DFT results

We ran one-shot HSE06 on r2SCAN+rVV10 orbitals and geometries on an unsupported 6-cation-layer HfO$_{2}$ (001) slab cleaved from the monoclinic P21/c phase (2×1 cell, bare, doped with 2 Dy for Hf and 1 O vacancy per 53 Å² cell, dopants in the second cation layer) (remark: not checked against measurements; includes a lasting rearrangement of the host) and found that its solution energy (taking up bixbyite Dy2O3 and giving off monoclinic HfO2) is 0.463 eV per Dy.

We ran r2SCAN on r2SCAN+rVV10 geometries on an unsupported (100) nanosheet comprising 6 cationic layers of orthorhombic Pca21-ZrO$_{2}$ (polar axis c, 1×2 cell, bare, doped with 2 Dy for Zr and 1 O vacancy per 51 Å² cell, dopants in the outermost cation layer) (remark: not checked against measurements; the doped film is only metastable) and found that its solution energy (taking up bixbyite Dy2O3 and giving off monoclinic ZrO2) is 0.277 eV per Dy and its change on doping in the vacuum-level step (face near the dopants minus far face) is -1.04 eV.